Ba3CoPu2O9 in P-3m1 was studied in r²SCAN+U, where its hole mass (in the ab plane) equals 6.7 m_e.